Computed values

* Sr₄SbAs (space group P4/mmm): r2SCAN+rVV10 mean Bader basin volume V_Bader of Sr 24.2 Å^3, mean Bader basin volume V_Bader of Sb 66.8 Å^3, mean Bader basin volume V_Bader of As 54.9 Å^3
* LaPd5InP2 (space group P4/mmm): r²SCAN nearest-neighbour P–P distance 2.33 Å, nearest-neighbour bond length d(Pd–P) 2.43 Å, nearest-neighbour bond length d(Pd–In) 2.85 Å, nearest-neighbour Pd–Pd distance 2.85 Å, nearest-neighbour bond length d(La–Pd) 3.18 Å
* V₂WSi₆ (vanadium tungsten silicide) (space group C222): r²SCAN abs(m_spin) on V (SOC) 0.22 μB
* CuAlCr₄Se₈ (copper aluminum chromium selenide) (space group F4̄3m): r²SCAN pressure derivative of the band gap -33.6 meV/GPa, theoretical band-gap deformation potential dE_g/d ln V 2.69 eV, theoretical derivative of the smallest direct gap with respect to ln V 2.83 eV, d ln μ/d ln V of the magnetic moment μ 0.50, bulk modulus 80.1 GPa